Computed values

MgRh2Si (Fm-3m), (110) face, 8.4 Å film by HSE06 hybrid DFT → mean density of states in a window of roughly ±0.2 eV centred on EF 0.332 states/eV per atom
BaSr2Lu2O5Te (I4mm) by r2SCAN meta-GGA → atomic volume 19.5 A^3/atom
zinc-blende ZnPo, neutral Po vacancy (VPo), 32-atom cell, Po-rich by r2SCAN meta-GGA → ΔEf 3.26 eV
Pd3Au (I4/mmm), neutral Au-on-Pd antisite (site 1 of 2), 32-atom cell, Au-rich by r2SCAN meta-GGA → ΔEf -0.22 eV
ordered InAs0.875Sb0.125 (P-4m2), Si incorporated on the In sublattice (SiIn) (next to 3 As and 1 Sb), 1 in 16 by r2SCAN meta-GGA → substitution energy E_sub 1.51 eV
CsTaSBr4 (C2), (100) face, 5.6 Å film by r2SCAN meta-GGA (remark: doubtful: it includes the strain energy of another functional's geometry) → γ_surf 0.04 J m-2
TiV2Cr (P4/mmm), neutral H interstitial, 32-atom cell by SOGGA11 → mean density of states in a window of roughly ±0.4 eV centred on EF 1.383 states/eV per atom
ordered Mg0.5Hg0.5Se (I-42d), (110) face, 10.6 Å film by HSE06 hybrid DFT → mean nearest-neighbour distance 2.560 Å, film thickness measured between the outermost atomic centers 9.004 Å, shortest interatomic contact 2.509 Å
VSn3S4Te4 (P3m1), P substituting for S (site 4 of 4), 1 in 12 by HSE06+D3(BJ) → mean density of states in a window of roughly ±0.4 eV centred on EF 0.237 states/eV per atom, spin polarisation in the vicinity of the Fermi level 17.10 %, net μ_spin per cell 4.585 μB, highest spin magnetic moment among all atomic sites 1.916 μB
Au3In5Sb (Imm2), (010) face, 13.9 Å film by r2SCAN meta-GGA (remark: doubtful) → mean density of states in a window of roughly ±0.2 eV centred on EF 0.410 states/eV per atom
RbKSe5 (Cm), (010) surface, 16.8 Å film by HLE16 (remark: doubtful: the cells may differ in a second way, such as a distortion that only some of them made, so their differences needn't come from the stated change) → ionization energy 5.59 eV
SrLaAuGe (F-43m) by DFT (PBEsol) → mean density of states in a window of roughly ±0.2 eV centred on EF 0.171 states/eV per atom, Fermi-surface average of vF 3.742 10⁵ m/s, modulus of rigidity (Hill average) 28.56 GPa, VRH Young's modulus 73.77 GPa, elastic stiffness constant C11 99.24 GPa, elastic stiffness constant C12 38.78 GPa
AgSn2TeSe3 (R-3m), neutral Ar interstitial (Ar_i), 28-atom cell by r2SCAN meta-GGA → largest displacement of a host atom 2.386 Å
SnSi2Ge3 (Cmc21) by HSE06 hybrid DFT (remark: doubtful: it includes the strain energy of another functional's geometry) → formation energy 0.08 eV per atom
La4SbAs2Te (P2/m), neutral Sb vacancy (VSb), 32-atom cell, from the pure elements by r2SCAN+D3(BJ) → ΔEf 3.81 eV
CaY3 (P63/mmc), Ba substituting for Ca, 1 in 6 by r2SCAN+SOC (remark: doubtful: it includes the strain energy of another functional's geometry) → substitution energy E_sub 0.39 eV